Calculated properties

compound; functional; shortest bond from adsorbate C to surface Rh [Å]; shortest bond from adsorbate O to surface Rh [Å]; longest O-C bond length within the adsorbate [Å]; longest C-C bond length within the adsorbate [Å]; C-F bond length within the adsorbate [Å]
adsorbed CF3C(O)CCO on Rh(100); rev-vdW-DF2; 1.99; 2.13; 1.36; 1.53; 1.35